formula	space group	system	method	remark	result
tetragonal AlNb2Ti	P4_2/mmc, no. 131	-	HISS	-	volume per atom 16.9 Å³/atom
trigonal Ga2NSb	P3m1, no. 156	shear strain of +1.5% between the [1-100] and [0001] directions	LDA	-	computed VBM–CBM gap 0.00 eV
orthorhombic AgW2	Fmmm, no. 69	-	PBEsol	-	volume per atom 16.0 Å³/atom
orthorhombic Ge4HfV6Zr	Amm2, no. 38	-	PET-OMat-S (machine-learned potential)	without LO-TO splitting	highest optical phonon frequency at Γ 329 cm^-1